According to PBE, the (001) surface of Pt3Au in C2/c (4.6 Å film) has a density of states within about 0.2 eV of the Fermi level of 1.482 states/eV per atom.

According to PBEsol, a (001)-oriented surface of bcc iron (5.7 Å thick layer) has a density of states within about 0.2 eV of the Fermi level of 1.352 states/eV per atom, a spin polarisation near the Fermi level of -70.38 % and a largest spin moment on one atom of 3.106 μB.

At the PBEsol level, a (100)-oriented surface of Co₂MoSi₂V in No. 31 (7.1 Å thick layer) shows a density of states within about 0.2 eV of the Fermi level of 1.054 states/eV per atom.

According to PBE, GeMoSi in No. 107 has a density of states within about 0.2 eV of the Fermi level of 0.136 states/eV per atom, a shear modulus (Hill average) of 149.9 GPa, a Young's modulus (Hill average) of 352.4 GPa, an elastic constant C11 of 339.3 GPa, an elastic constant C12 of 111.5 GPa and an elastic constant C13 of 85.47 GPa.

At the PBEsol level, Cu₅Ni₂ in No. 12 shows a density of states within about 0.2 eV of the Fermi level of 0.520 states/eV per atom.

According to PW91, a (110)-cut slab of MoNiSi (slab thickness of about 10 Å, indexed in the ordered cell, Mo atoms nearest the surface replaced with Nb) has a density of states within about 0.2 eV of the Fermi level of 0.987 states/eV per atom, a spin polarisation near the Fermi level of 12.89 % and a largest spin moment on one atom of 0.707 μB.

At the WC level, a (110)-oriented surface of PtSn4-type IrSn₄ (11.3 Å thick layer) shows a density of states within about 0.2 eV of the Fermi level of 0.405 states/eV per atom.

At the PBEsol level, a (100)-oriented surface of TaW in No. 65 (12.8 Å thick layer) shows a density of states within about 0.2 eV of the Fermi level of 0.985 states/eV per atom.

At the PBEsol level, a (001)-cut slab of Fe₃Ni₂ (~13 Å thick ({100} of the parent tetragonal lattice), outermost Ni replaced by Co) shows a density of states within about 0.2 eV of the Fermi level of 1.073 states/eV per atom, a spin polarisation near the Fermi level of -49.82 % and a largest spin moment on one atom of 2.541 μB.

According to PBE, vanadium dioxide(R) has a density of states within about 0.2 eV of the Fermi level of 0.513 states/eV per atom, a spin polarisation near the Fermi level of 96.65 % and a largest spin moment on one atom of 1.051 μB.

According to PBEsol, a (10-10)-oriented surface of hexagonal nickel(II) sulfide (5.9 Å thick layer) has a density of states within about 0.2 eV of the Fermi level of 0.596 states/eV per atom.

At the PW91 level, a (110)-oriented surface of FeMnPdSi in No. 216 (4.1 Å thick layer) shows a density of states within about 0.2 eV of the Fermi level of 0.822 states/eV per atom, a spin polarisation near the Fermi level of -7.27 % and a largest spin moment on one atom of 3.524 μB.

At the LDA level, TaNbC2 in P-6m2 shows a density of states within about 0.2 eV of the Fermi level of 0.435 states/eV per atom and a mean Fermi velocity of 6.191 10⁵ m/s.

According to rev-vdW-DF2, the (100) surface of PdPtGeSi in Pmn21 (3.6 Å film) has a density of states within about 0.2 eV of the Fermi level of 0.564 states/eV per atom.

At the LDA level, the (11-20) surface of NiZnSn2 in P-3m1 (6.2 Å film) shows a density of states within about 0.2 eV of the Fermi level of 0.591 states/eV per atom.

According to PBE, AgAu₄ in No. 166 has a density of states within about 0.2 eV of the Fermi level of 0.283 states/eV per atom.